Compound & System & Method & Remark & ΔE$_{B}$(Hf 4f7/2) relative to the substrate line [eV] & Initial-state component of the Hf 4f7/2 binding energy shift with respect to the substrate line [eV] & Hf 4f7/2 final-state shift vs. the substrate line [eV] \\
\hline
pristine (001) facet of m-HfO$_{2}$ & surface Hf atom (bonded to 5 O, and to F of the adsorbate; 0.8 Å below the adsorbate-free surface's top heavy atom) beside intact adsorbed XeF2, at a coverage of 0.95/nm² & r²SCAN ΔSCF on r²SCAN+rVV10 geometries & its lab check passed, but had no case like this; the surface is metastable, as it has a lower form; at best metastable, as a reacted form is lower; less sure for a transition metal in a compound & 0.16 & 0.02 & 0.14 \\